DFT results

Calculations on the gas-phase dissociation MoMeF4 → MoMeF3 + F with PBE0-D3(BJ)//ωB97X-D3(BJ) (remark: not checked against measurements) yield a bond dissociation energy at 0 K of 4.00 eV.
With r²SCAN-D4//ωB97X-D3(BJ), we obtain for the gas-phase dissociation Al(allyl)Me2 → AlMe2 + allyl (remark: not checked against measurements) a bond dissociation energy at 0 K of 2.68 eV.
Calculations on the gas-phase dissociation AlH(iPr) → Al(iPr) + H with B2GP-PLYP-D3(BJ)//ωB97X-D3(BJ) (remark: not checked against measurements) yield a bond dissociation energy at 0 K of 1.97 eV.
Calculations on the gas-phase dissociation Bi(OH)2 → Bi(OH) + OH with CCSD(T)//ωB97X-D3(BJ) (remark: not checked against measurements) yield a bond dissociation energy at 0 K of 2.71 eV.
Calculations on the gas-phase dissociation MeSH → SMe + H (parent molecule: methanethiol) with r²SCAN-D4//ωB97X-D3(BJ) (remark: not checked against measurements) yield a bond dissociation energy at 0 K of 3.54 eV.
With r²SCAN-D4//ωB97X-D3(BJ), we obtain for the gas-phase dissociation InCpCl2 → InCl2 + Cp (remark: not checked against measurements) a bond dissociation energy at 0 K of 2.05 eV.
Calculations on the removal of one hydrogen atom from an isolated Ge(O)H2 molecule to leave Ge(O)H with r²SCAN-D4//ωB97X-D3(BJ) (remark: not checked against measurements) yield a bond dissociation energy at 0 K of 2.75 eV.
With PBE0-D3(BJ)//ωB97X-D3(BJ), we obtain for the removal of one fluorine atom from an isolated C2H5F molecule to leave C2H5 (parent molecule: fluoroethane) (remark: not checked against measurements) a bond dissociation energy at 0 K of 4.69 eV.
With B2GP-PLYP-D3(BJ)//ωB97X-D3(BJ), we obtain for the gas-phase dissociation Si(CH2SiMe3)Cl3 → SiCl3 + CH2SiMe3 (remark: not checked against measurements) a bond dissociation energy at 0 K of 4.03 eV.
With CCSD(T)//ωB97X-D3(BJ), we obtain for the gas-phase dissociation AsH2(NMe2) → AsH2 + NMe2 (remark: not checked against measurements) a bond dissociation energy at 0 K of 2.30 eV.
Calculations on the gas-phase dissociation HMe-amd → Me-amd + H (parent molecule: N,N'-dimethylacetamidine) with ωB97M-V//ωB97X-D3(BJ) (remark: not checked against measurements) yield a bond dissociation energy at 0 K of 4.03 eV.
With PBE0-D3(BJ)//ωB97X-D3(BJ), we obtain for the gas-phase dissociation SiH2(OMe) → SiH2 + OCH3 (remark: not checked against measurements) a bond dissociation energy at 0 K of 3.72 eV.
Calculations on the gas-phase dissociation InHEt2 → InEt2 + H with r²SCAN-D4//ωB97X-D3(BJ) (remark: not checked against measurements) yield a bond dissociation energy at 0 K of 2.84 eV.
With B2GP-PLYP-D3(BJ)//ωB97X-D3(BJ), we obtain for the gas-phase dissociation Sn(OH)(dmamp) → Sn(dmamp) + OH (dmamp: 1-dimethylamino-2-methyl-2-propoxo) (remark: not checked against measurements) a bond dissociation energy at 0 K of 4.17 eV.
Calculations on the gas-phase dissociation GeCl2(OMe2) → GeCl(OMe2) + Cl with PBE0-D3(BJ)//ωB97X-D3(BJ) (remark: not checked against measurements) yield a bond dissociation energy at 0 K of 4.11 eV.
With r²SCAN-D4//ωB97X-D3(BJ), we obtain for the gas-phase dissociation GaMe3(NHMe2) → GaMe3 + HNMe2 (remark: not checked against measurements) a bond dissociation energy at 0 K of 0.88 eV.